Calculated properties

We ran DFT (r2SCAN) on the (1 0 1) facet of AlInLaZn2 (No. 119) (top layer half a plane of La, then In) and found that its work function φ is 3.23 eV. When the (1 1 0) facet of CdGe2Ho2 (No. 127) (top layer half a plane of Cd, then Ho) is calculated with DFT (r2SCAN), the work function φ is 3.77 eV.